{"compound": "strontium zinc aluminum oxide (SrZnAl₂O₅)", "space_group": "C2", "method": "SevenNet-0+D3(BJ) (machine-learned potential)", "shear modulus (VRH average) [GPa]": 31.62, "Young's modulus (Voigt–Reuss–Hill average) [GPa]": 85.68, "VRH Poisson's ratio": 0.355, "longitudinal sound speed in the polycrystalline material [km s⁻¹]": 5.705, "polycrystalline transverse sound velocity [km s⁻¹]": 2.706, "Debye temperature (elastic) [K]": 393.1}
{"compound": "WTa₂Pt intermetallic", "space_group": "P4/mmm", "method": "rev-vdW-DF2", "formation energy from the elements [eV atom⁻¹]": -0.3}